Ag2HgSnSeS3 (Cm) by r²SCAN => highest zone-center phonon frequency of the computed cell 329.7 1/cm, alloy formation enthalpy from the I4̄2m parent compounds Ag₂HgSnS₄ and Ag₂HgSnSe₄ 0.830 meV atom⁻¹
M-type LuTaO₄ (No. 15) by MACE-MPA-0 (machine-learned potential) => highest zone-center phonon frequency of the computed cell 793.7 1/cm
BeCu₂GeSe₂S₂ (No. 5) by PET-OMAD-S (machine-learned potential) => highest zone-center phonon frequency of the computed cell 534.4 1/cm, alloy formation enthalpy from the I4̄2m parent compounds BeCu₂GeS₄ and BeCu₂GeSe₄ 3.773 meV atom⁻¹
PdNi₄ (No. 87) by EAM (force field) => highest zone-center phonon frequency of the computed cell 287.5 1/cm
CsGaAsH (No. 156) by PBE0-1/3 => highest zone-center phonon frequency of the computed cell 1676 1/cm
Rb2Cs2Zn4As3P (Cm) by HSE => highest zone-center phonon frequency of the computed cell 302.4 1/cm, alloy formation enthalpy from the P3̄m1 parent compounds RbCsZn₂P₂ and RbCsZn₂As₂ 2.681 meV atom⁻¹
ordered Si₀.₅Ge₀.₅ (No. 45) by Tersoff (force field) => highest zone-center phonon frequency of the computed cell 456.4 1/cm, ΔE_mix vs. Ia3̄ Si and Ia3̄ Ge 8.932 meV atom⁻¹
ZnTiN2 (P3m1) by r²SCAN => highest zone-center phonon frequency of the computed cell 711.6 1/cm
wurtzite BP (No. 186) by HISS => highest zone-center phonon frequency of the computed cell 868.2 1/cm
LaSnSiSb (Pmmm) by GGA-PBEsol => highest zone-center phonon frequency of the computed cell 191.4 1/cm
ordered ScAl₀.₅In₀.₅O₃ (No. 14) by HSE => highest zone-center phonon frequency of the computed cell 712.5 1/cm
Bi2Se3 (C2/m) by r2SCAN+D3(BJ) => highest zone-center phonon frequency of the computed cell 183.8 1/cm
Li₄Sr₃Sn₂N₆ (No. 12) by r²SCAN => highest zone-center phonon frequency of the computed cell 706.9 1/cm
TiNbCo₂NiAl (No. 12) by SevenNet-l3i5 (machine-learned potential) => highest zone-center phonon frequency of the computed cell 376.1 1/cm
In₅As₃O₃ (No. 25) by r²SCAN => highest zone-center phonon frequency of the computed cell 787.2 1/cm
ordered CsAuTe₀.₅Se₂.₅ (No. 5) by PET-OMat-S (machine-learned potential) => highest zone-center phonon frequency of the computed cell 230.0 1/cm, alloy formation enthalpy from the C2/c parent compounds CsAuSe₃ and CsAuTe₃ -7.67 meV atom⁻¹
ordered CaSn₀.₅Ge₀.₅Cl₄ (No. 2) by LDA => highest zone-center phonon frequency of the computed cell 284.0 1/cm
BaSr₃Ca₂O₆ (No. 12) by r²SCAN => highest zone-center phonon frequency of the computed cell 419.0 1/cm
Na₂In₃Br₂Cl₃ (No. 8) by r²SCAN => highest zone-center phonon frequency of the computed cell 206.1 1/cm, alloy formation enthalpy from the C2/m parent compounds Na₂In₃Br₅ and Na₂In₃Cl₅ 0.845 meV atom⁻¹
KMgCdInSe₂S₂ (No. 5) by r2SCAN+D3(BJ) => highest zone-center phonon frequency of the computed cell 334.4 1/cm
HfSeS₄ (No. 2) by r2SCAN+D3(BJ) => highest zone-center phonon frequency of the computed cell 342.9 1/cm
Y₆WO₁₂ (No. 148) by r²SCAN => highest zone-center phonon frequency of the computed cell 796.7 1/cm
Na2H2Cl3F (Pm) by GGA-PBEsol => highest zone-center phonon frequency of the computed cell 2416 1/cm
InAlGa2As4 (I-4) by r²SCAN => highest zone-center phonon frequency of the computed cell 343.9 1/cm, alloy formation enthalpy from the I4̄2m parent compounds InGa₃As₄ and InAl₃As₄ 1.751 meV atom⁻¹